Computed values

crystal & space group & system & functional & distance from the V atom to its nearest neighbour, N (charge +1) [Å] & displacement of the V atom from the lattice site (charge +1) [Å] & distance from the V atom to its nearest neighbour, N (charge 0) [Å] & displacement of the V atom from the lattice site (charge 0) [Å] & distance from the V atom to its nearest neighbour, N (charge -1) [Å] & displacement of the V atom from the lattice site (charge -1) [Å] \\
\hline
orthorhombic Si₂CN₄ & Aea2 & vanadium incorporated on the carbon sublattice & DFT-HSE06 & 1.62 & 1.13 & 1.66 & 1.12 & 1.69 & 1.13 \\